Calculated properties

| Crystal | Symmetry | System | Method | Remark | Result |
|---|---|---|---|---|---|
| Pt_5 cluster on the clean GaN(10-10) surface | - | most stable cluster geometry obtained, surface reaction not included | rev-vdW-DF2 | the same calculation in r2SCAN+rVV10 missed its lab check; a larger cell may hold a lower, longer shape | energy gain per atom on clustering of isolated adatoms (positive if clustering is favourable) 0.77 eV; energy cost of splitting off one atom as an isolated adatom 1.17 eV; E_form per atom (vs. bulk metal) 1.10 eV; energy cost of dividing into two surface-bound clusters with 3 and 2 atoms 1.97 eV |
| ZnInGaO4 (zinc indium gallium oxide) | R3m | Co dopant on an In site (CoIn), ordered structure, neutral defect, directionally averaged | PBEsol (partly with r2SCAN force constants) + T-matrix and Boltzmann transport | the same calculation in r2SCAN missed its lab check; the real, disordered material conducts heat much less well | lattice thermal conductivity at 300 K for a defect concentration of 1 × 10¹⁷ cm⁻³ 23.2 W/(m·K); phonon heat conductivity for 1 × 10¹⁸ defects per cubic centimetre at 300 K 23.2 W/(m·K); lattice thermal conductivity κ_l (300 K, 1e19 defects/cm³) 23.0 W/(m·K); lattice thermal conductivity κ_L (300 K, 1e20 defects/cm³) 21.5 W/(m·K); phonon thermal conductivity at 300 K and a defect density of 1 × 10²¹ cm⁻³ 15.4 W/(m·K) |
| α-cristobalite SiO2(101) with 4.9 single silanols per nm² | - | Si atom (in Cl3H2HfO3Si; bonded to O and 3 Cl) of the adsorbed product of the step Hf-O-H* + SiCl4 → Hf-O-SiCl3* + HCl (earlier: HfCl4 binds at O-H and loses Cl as HCl, then H2O replaces the grafted group's Cl with OH, releasing HCl (three times)), coverage 0.61 per nm² | PBEsol ΔSCF on r2SCAN+rVV10 geometries | not checked against measurements; the product may have lower forms | XPS chemical shift of Si 2p3/2 vs. Si bonded to 4 Cl in SiCl4(g) -1.30 eV |
| gas-phase reaction Al(CH3)ClF → AlF + CH3Cl | - | - | transition-state theory on ωB97M-V//PBE0-D3(BJ) with Lindemann falloff | this method missed its lab check on main-group rates; the program warned about an electronic state; a bond opens before this saddle, over an unknown barrier | log k upper limit (base 10, k in s⁻¹) at 300 °C and 100 Pa N2 -26.2 |
| Hf0.5Zr0.5O2:Sc,F (P21/c monoclinic) with 6.25% cation-site Sc and 3.12% anion-site F | - | fully relaxed Hf15Zr15Sc2O62F2 supercell, one special quasi-random structure | PBEsol | - | one third of the trace of the static dielectric tensor at fixed strain 19.0; smallest principal value of ε_r^S (static) 15.8; intermediate principal value of the clamped static dielectric tensor 19.8; largest principal static dielectric constant at fixed strain 21.3 |
| bare (110) face of tungsten | - | reaction Hf(NEtMe)4 → C12H31HfN4* + H* (by C-H scission; Hf(NEtMe)4 = tetrakis(ethylmethylamido)hafnium) at a full inhibitor layer of butanethiol (bound by BuSH → C4H9* + S* + ½ H2; 2.7 per nm²), 1.48 nm² surface unit cell, gas-phase pressure of 10 Pa | transition-state theory on rev-vdW-DF2//r2SCAN+rVV10 | not checked against measurements; its electronic state is in doubt; the inhibitors move aside, over an unknown barrier; with estimated vibrations | Arrhenius activation energy for reaction from the adsorbed state (250 °C) 0.94 eV; log10 of the rate constant from the adsorbed state in s⁻¹ at 250 °C 0.4 |
| Si-O bond cleavage in Si(OH)2F-OH by HF2⁻ in aqueous solution | - | 3 additional explicit H₂O, etchant at 1 mol L⁻¹, associative reaction path | ωB97M-V/C-PCM//B3LYP-D4 | this method missed its lab check | ΔG_RC relative to isolated reactants (T = 25 °C) 2.0 kJ/mol; G_rel of the Si–F bond-forming, H-transfer transition state TS1 (25 °C, zero at separated reactants) 32.5 kJ/mol; ΔG(INT1, adduct) at 25 °C relative to separated reactants 5.5 kJ/mol; relative Gibbs energy of TS2 (2 H transfers, 25 °C, separated reactants = 0) 26.8 kJ/mol; G_rel of intermediate 2 (adduct, 25 °C, reference: reactants at infinite separation) 19.5 kJ/mol; free energy of the third transition state (Si-O bond breaking) with respect to the isolated reactants at 25 °C 22.6 kJ/mol |
| the reaction Ir(C2H4)2(acac)* + H* → Ir(C2H4)2* + Hacac* on Ir(111) | - | Hacac: acetylacetone (enol), acac: acetylacetonate | harmonic transition-state theory on optB88-vdW//rev-vdW-DF2 | the same calculation in rev-vdW-DF2 missed its lab check on barriers; only an estimate, as no saddle converged | log10 of the forward rate constant in s⁻¹ at 200 °C, per site at unit coverages 10.6; log10 of the forward rate constant in s⁻¹ at 300 °C, per site at unit coverages 11.2; log10 of the forward rate constant in s⁻¹ at 400 °C, per site at unit coverages 11.6; base-10 logarithm of the per-site reverse rate constant in s⁻¹ at 300 °C and unit coverages 8.1 |
| the reaction CH3C(CH2)NCCHN* → CH3C(CH)NCCHN* + H* on Co/Si-terminated CoSi(100) | - | - | rev-vdW-DF2 | this method missed its lab check | forward activation barrier from the adsorbed reactant 0.75 eV |
| amorphous In-Zn oxide (In:Zn = 1:3) | - | Zn atom (bonded to 5 O; 3.66 Å from the defect) at interstitial H (charge -1; as H on metal; nearest metals Zn at 1.6 Å, Zn at 1.8 Å, In at 2.2 Å, Zn at 2.6 Å and Zn at 3.4 Å) | HSE06 on r2SCAN geometries | such values missed their lab check; a learned potential made the glass; usually not the lowest form at this charge; includes a lasting rearrangement of the glass | C_Q (e²qQ/h) of ⁶⁷Zn -8.9 MHz |
| gas-phase ion-pair formation e⁻ + SiCl3(OiPr) → SiCl2(OiPr)⁺ + Cl⁻ + e⁻ | - | - | ωB97M-V//ωB97X-D3(BJ) | not checked against measurements | E_th (thermochemical, 0 K) 8.26 eV |
| SiH3 on CH3CH(CH3)O-covered C54 TiSi2(111) (Si-terminated, initially 4.4 CH3CH(CH3)O/nm²) | - | A = 1.36 nm² | r2SCAN+rVV10//rev-vdW-DF2 | the same calculation in rev-vdW-DF2 missed its lab check on clean surfaces; the surface itself rearranges; an adsorbed state may be short-lived; the layer has a lower arrangement that the search missed; the search may have missed a lower arrangement of the layer | formation energy relative to SiH4(g) and H2(g) 0.30 eV; coverage-induced change in adsorption energy from the clean surface (positive if weaker) 0.72 eV |